According to WC, Au (R-3m) (remark: doubtful: it includes the strain energy of another functional's geometry) has an E − E<sub>fcc</sub> of 0.35 meV atom⁻¹.